At the r²SCAN with HSE06's shift level, a-In29.6W6.5O63.9 (remark: a learned potential made the glass) shows a theoretical E_Tauc of 3.21 eV and a refractive index at a wavelength of 633 nm of 2.127.
At the r2SCAN level, a-Sn23Zn6.4Hf6O64.5 (remark: a learned potential made the glass) shows a static dielectric constant of 14.4.
At the r²SCAN with HSE06's shift level, a-Hf24.6La5.8Sr5.8O63.8 (remark: a learned potential made the glass) shows a theoretical E_Tauc of 5.52 eV and a refractive index at a wavelength of 633 nm of 1.994.
At the r²SCAN+rVV10 level, a-Zr17.7Hf12.6La3.7O66 (remark: a learned potential made the glass) shows a mass density of 7.076 g/cm^3, a Young's modulus of elasticity of 137 GPa, a mean number of nearest neighbours around a cation of 6.57, an average bond distance of 2.170 Å and a formation energy E_f of -3.71 eV atom⁻¹.
At the r²SCAN with HSE06's shift level, a-Al21.3Si11.2Li4.4Sr3.2O59.8 (remark: a learned potential made the glass) shows a theoretical E_Tauc of 6.12 eV and a refractive index at a wavelength of 633 nm of 1.584.
According to r²SCAN with HSE06's shift, amorphous germanium-arsenic-selenium (29 at.% Ge, 29 at.% As and 42 at.% Se) (remark: a learned potential made the glass; this method failed a lab check: Tauc gap, between like materials) has a theoretical E_Tauc of 1.09 eV.
According to r²SCAN with HSE06's shift, amorphous In66Sn20Ga14 oxide (remark: a learned potential made the glass) has a refractive index at a wavelength of 633 nm of 2.100.
At the r2SCAN level, a-Y23.6Si6.5Ta6.2O63.8 (remark: a learned potential made the glass) shows a static dielectric constant of 16.8.
At the r2SCAN level, amorphous cobalt-boron-phosphorus (60 at.% Co, 15 at.% B and 25 at.% P) (remark: a learned potential made the glass) shows a mass density of 7.240 g/cm^3, a mean coordination of 10.5, an average bond distance of 2.368 Å and a formation energy E_f of -0.184 eV atom⁻¹.
According to r²SCAN+rVV10, a-Zn37Al10.4O52.6 (remark: a learned potential made the glass) has a mass density of 4.857 g/cm^3, a Young's modulus of elasticity of 95.1 GPa, a mean number of nearest neighbours around a cation of 4.14, an average bond distance of 1.937 Å and a formation energy E_f of -1.96 eV atom⁻¹.
According to r²SCAN with HSE06's shift, a-Hf23.5Al17.7O29.4N29.4 (remark: a learned potential made the glass) has a theoretical E_Tauc of 3.58 eV and a refractive index at a wavelength of 633 nm of 2.256.
At the r2SCAN level, a-Sn19.7Zn12.3In6.6O61.5 (remark: a learned potential made the glass) shows a static dielectric constant of 14.5.